Simulation summary

RbGeBrI2 [#8], +3.6% uniaxial strain along [001]; DFT-PBEsol; hole effective mass (harmonic mean over directions) 0.162 m0; tension-positive uniaxial stress 0.576 GPa
ordered W0.75Mo0.25O3 [#107], at 3 GPa; DFT-PBEsol (remark: doubtful); hole effective mass (harmonic mean over directions) 1.637 m0
ordered Sc0.5Ga0.5N [#156], +5.4% shear strain between [11-20] and [0001]; DFT (LDA); hole effective mass (harmonic mean over directions) 0.953 m0
YGaO3 [#167]; DFT-PBE; hole effective mass (harmonic mean over directions) 1.186 m0
ScSbSe2Te [R3m]; PBE+D3(BJ); hole effective mass (harmonic mean over directions) 0.780 m0; arithmetic mean of the Voigt and Reuss shear moduli 22.35 GPa; polycrystalline Young's modulus (Hill) 55.96 GPa; stiffness matrix element C11 82.71 GPa; stiffness matrix element C12 26.92 GPa
rhombohedral lanthanum gallium oxide, +0.75% uniaxial strain along [0001]; DFT-PBE (remark: doubtful); hole effective mass (harmonic mean over directions) 1.650 m0
Rb4ZrSe4 [#215]; DFT-PBE (remark: doubtful); hole effective mass (harmonic mean over directions) 5.165 m0
Ga4Al3As7 [#160], R3m order with 14% unlike pairs; DFT-PBEsol; hole effective mass (harmonic mean over directions) 0.138 m0
BaSrHf2O6 [P4/mmm]; MS2 (remark: doubtful); hole effective mass (harmonic mean over directions) 1.212 m0
cubic perovskite lanthanum aluminum oxide, -2% biaxial strain in the (111) plane; DFT-PBE (remark: doubtful); hole effective mass (harmonic mean over directions) 0.853 m0
Ge4SSe2Te [Cm]; DFT-PBEsol (remark: doubtful: the gap is so narrow that the bands may be inverted); hole effective mass (harmonic mean over directions) 0.227 m0
Ga3AlAs4 [I-42m]; PBEsol+D3; hole effective mass (harmonic mean over directions) 0.122 m0